Calculated properties

TiTaCu2Ge4 (P4mm, tetragonal), neutral Ta on the Cu site, 32-atom cell, from the pure elements by PET-MAD-S 1.6 (machine-learned potential) -> E_form 0.93 eV
SrLaPt2P2 (P-3m1), neutral Sr-on-La antisite, 24-atom cell, from the pure elements by PET-OMat-S (machine-learned potential) -> E_form 1.07 eV
BaZnIn (C2/m, monoclinic), neutral Zn self-interstitial, 24-atom cell, from the pure elements by HSE06 hybrid DFT (remark: doubtful: it includes the strain energy of another functional's geometry) -> E_form 0.84 eV
RbLiZnSe2 (I-4m2, tetragonal), neutral Zn on the Li site, 25-atom cell, from the pure elements by PET-OMat-S (machine-learned potential) -> E_form 2.08 eV